When Mn solute at the Rh Σ5(310)[001] STGB (fcc) (occupying Rh lattice sites, 1.09 solutes per nm²) is calculated with r²SCAN + Landauer transport (remark: this method missed its lab check on pure metals' clean boundaries; what a magnetic solute adds depends strongly on the functional; may not be converged), the specific resistance added to the clean boundary's is -0.005 fΩ m², the specific resistance is 0.520 fΩ m², the mean electron reflection probability is 55.1 % and the Landauer conductance per area is 1.061 ×10¹⁵ S/m².

When B solute at the (101̄3)[12̄10] STGB in hcp Ru (interstitial solute, 2.25×10¹⁴ atoms/cm²) is calculated with PBEsol + Landauer transport (remark: the same calculation in r2SCAN missed its lab check on pure metals' clean boundaries; may not be converged), the specific resistance added to the clean boundary's is 0.031 fΩ m², the specific resistance is 0.351 fΩ m², the mean electron reflection probability is 38.0 % and the Landauer conductance per area is 1.083 ×10¹⁵ S/m².

We ran PBEsol + Landauer transport on copper at the Σ17 (530) symmetric grain boundary with tilt axis [001] in body-centred cubic molybdenum (occupying Mo lattice sites, 3.46 solutes per nm²) (remark: the same calculation in r2SCAN missed its lab check on pure metals' clean boundaries; may not be converged) and found that its specific resistance added to the clean boundary's is -0.044 fΩ m², its specific resistance is 0.767 fΩ m², its mean electron reflection probability is 48.7 % and its Landauer conductance per area is 0.6345 ×10¹⁵ S/m².

When Ag solute at the Cu Σ5(210)[001] STGB (fcc) (occupying Cu lattice sites, 3.5 solutes per nm²) is calculated with LAK + Landauer transport (remark: the same calculation in r2SCAN missed its lab check on pure metals' clean boundaries), the specific resistance added to the clean boundary's is 0.053 fΩ m², the specific resistance is 0.200 fΩ m², the mean electron reflection probability is 18.7 % and the Landauer conductance per area is 0.9380 ×10¹⁵ S/m².

When Ta on the Ni site at the Σ3 (112)[11̄0] symmetric tilt grain boundary of CsCl-type NiAl (solute coverage 4.98 atoms/nm²) is calculated with LAK + Landauer transport (remark: the same calculation in r2SCAN missed its lab check on pure metals' clean boundaries; may not be converged), the specific resistance added to the clean boundary's is 0.928 fΩ m², the specific resistance is 1.23 fΩ m², the mean electron reflection probability is 56.4 % and the Landauer conductance per area is 0.4567 ×10¹⁵ S/m².

We ran LDA + Landauer transport on Mn at the (221)[11̄0] Σ9 STGB of fcc Ir (occupying Ir lattice sites, 2.25 solutes per nm²) (remark: the same calculation in r2SCAN missed its lab check on pure metals' clean boundaries; what a magnetic solute adds depends strongly on the functional; may not be converged) and found that its specific resistance added to the clean boundary's is 0.073 fΩ m², its specific resistance is 0.678 fΩ m², its mean electron reflection probability is 57.4 % and its Landauer conductance per area is 0.8461 ×10¹⁵ S/m².

We ran r²SCAN + Landauer transport on interstitial C at the Σ9 (221)[1-10] symmetric tilt grain boundary in CsCl-type RuAl (3.75 solute atoms per nm²) (remark: this method missed its lab check on pure metals' clean boundaries; the solute changed the boundary's structure; may not be converged) and found that its specific resistance added to the clean boundary's is 0.653 fΩ m², its specific resistance is 1.50 fΩ m², its mean electron reflection probability is 67.5 % and its Landauer conductance per area is 0.4488 ×10¹⁵ S/m².

We ran LAK + Landauer transport on B substituting for Si at the Σ5 (310)[001] symmetric tilt grain boundary in fluorite CoSi2 (solute coverage 1.12 atoms/nm²) (remark: the same calculation in r2SCAN missed its lab check on pure metals' clean boundaries; a lower structure may exist; may not be converged) and found that its specific resistance added to the clean boundary's is 0.41 fΩ m², its specific resistance is 2.88 fΩ m², its mean electron reflection probability is 69.4 % and its Landauer conductance per area is 0.2406 ×10¹⁵ S/m².

We ran LAK + Landauer transport on Zn occupying Mo sites at a symmetric tilt boundary in C11b MoSi₂ (boundary plane (112), tilt axis [11̄0]) (solute coverage 2.44 atoms/nm²) (remark: the same calculation in r2SCAN missed its lab check on pure metals' clean boundaries; may not be converged; sensitive to the cell, as the crystal has few channels) and found that its specific resistance added to the clean boundary's is -9.4 fΩ m², its specific resistance is 6.98 fΩ m², its mean electron reflection probability is 44.8 % and its Landauer conductance per area is 0.06420 ×10¹⁵ S/m².

When Mo substituting for Si at the (110) twin boundary in MnP-type NiSi (2.94 solute atoms per nm²) is calculated with r²SCAN + Landauer transport (remark: this method missed its lab check on pure metals' clean boundaries; may not be converged), the specific resistance added to the clean boundary's is 0.9 fΩ m², the specific resistance is 2.07 fΩ m², the mean electron reflection probability is 55.6 % and the Landauer conductance per area is 0.2686 ×10¹⁵ S/m².

When Ti substituting for Al at the (211) twin boundary in θ-CuAl2 (solute coverage 2.71 atoms/nm²) is calculated with LAK + Landauer transport (remark: the same calculation in r2SCAN missed its lab check on pure metals' clean boundaries; may include another fault beside the boundary; the solute changed the boundary's structure; may not be converged), the specific resistance added to the clean boundary's is 0.198 fΩ m², the specific resistance is 1.15 fΩ m², the mean electron reflection probability is 51.7 % and the Landauer conductance per area is 0.4510 ×10¹⁵ S/m².